First-principles data

compound, symmetry, functional, remark, ΔH_mix relative to LaNiO₃ (R3̄c) and CeNiO₃ (R3̄c) [meV per atom]
LaCeNi₂O₆, "R32, #155", GGA-PBEsol, doubtful: the cell and its end members may not have kept one structure, -9.047